Simulation summary

Cd1 Mg6 S8 Zn1 (P$\bar{1}$) was studied in r²SCAN, where its energy of mixing from Mg3ZnS4 and Mg3CdS4 in the C2/m structure equals 4.244 meV/atom.